DFT results

Crystal & Symmetry & Case & Functional & Remark & Result \\
\hline
(110) intermetallic Mn3FeNi2 surface & P4/mmm & 4.0 Å thick & r2SCAN meta-GGA & - & E_vac − EF 4.17 eV \\
Ba3Sb2P & P-62m & - & r2SCAN meta-GGA & - & computed width of the largest electronic gap close to EF 0.542 eV; computed energy separation between the highest filled and lowest empty states 0.542 eV \\
magnesium yttrium germanide MgYGe & I4/mmm & - & TM & - & density of states within about 0.4 eV of the Fermi energy 0.352 states/eV per atom \\
vanadium telluride V2Te & P4/nmm & Br substituting for Te (Br_Te), site fraction 1/8 & r2SCAN meta-GGA & doubtful: it includes the strain energy of another functional's geometry & ΔE_sub -0.06 eV \\